{"formula": "orthorhombic Al2Ga3P4Sb", "sg": "Imm2", "xc": "HSE", "calculated bandgap energy [eV]": 1.5}
{"formula": "LaPd3RhHg", "sg": "R3m", "xc": "revTPSS", "calculated bandgap energy [eV]": 0.0}
{"formula": "orthorhombic PdNa2Se2", "sg": "Cmc2_1", "case": "(100) face, 7.4 Å thick", "xc": "HISS", "calculated bandgap energy [eV]": 1.1}
{"formula": "Mg3CoAu2", "sg": "P4/mmm", "xc": "GGA-PBEsol", "calculated bandgap energy [eV]": 0.0}
{"formula": "NaHS", "sg": "R3m", "case": "(11-20) surface, 15.5 Å film", "xc": "r²SCAN+D4", "calculated bandgap energy [eV]": 3.9}
{"formula": "orthorhombic IrGe4", "sg": "Ccce", "case": "(001) face, 8.5 Å thick", "xc": "optB88-vdW", "calculated bandgap energy [eV]": 0.0}
{"formula": "AgAl3AsPTe2", "sg": "I212121", "xc": "HISS", "calculated bandgap energy [eV]": 1.6}
{"formula": "monoclinic InAlGa6As6Sb2", "sg": "Pm", "xc": "r²SCAN", "calculated bandgap energy [eV]": 0.2}